Simulation summary

DFT (r2SCAN) gives tetragonal Pt5GaP (space group P4/mmm) a calculated band-gap energy of 0.0 eV.